According to r²SCAN+rVV10, the band of the Si-O stretch of OH bonded to Si (mixed with the motion of the slab's own bonds; the higher in wavenumber of 2 such; 2 modes per cell) at the reacting site before the step O-HfCl3* + N2H4 → O-HfCl2(NHNH2)* + HCl (earlier: HfCl4 binds at O-H and loses Cl as HCl) on OH-terminated α-cristobalite SiO2(101) with 4.9 single Si-OH groups per nm² (simulation cell of 1.6 nm²) (remark: such values missed their lab check in r2SCAN+rVV10) has an intensity-weighted harmonic frequency ΣI_iω_i/ΣI_i of 983 cm⁻¹ and a harmonic wavenumber after deuteration (H → D) of 959 cm⁻¹.